Zn3CoN (P4/mmm, no. 123) by LAK (remark: doubtful: it includes the strain energy of another functional's geometry) → heat of formation 0.3 eV per atom